{"compound": "addition reaction OsO4 + N2H4 → OsO3(NH2NH)(OH) in the gas phase", "method": "transition-state theory with Eckart tunneling on CCSD(T)//ωB97X-D3(BJ)", "remark": "not checked against measurements; part of the path wasn't followed, so the barrier may be higher; may be far slower at low pressure; its basis overbinds saddles with such heavy atoms, so the barrier is probably too low", "log10(k_∞/cm³ molecule⁻¹ s⁻¹) at 100 °C": -27.2, "log10(k_∞/cm³ molecule⁻¹ s⁻¹) at 200 °C": -24.4, "log10(k_∞/cm³ molecule⁻¹ s⁻¹) at 300 °C": -22.5, "log10(k_∞/cm³ molecule⁻¹ s⁻¹) at 400 °C": -21.1}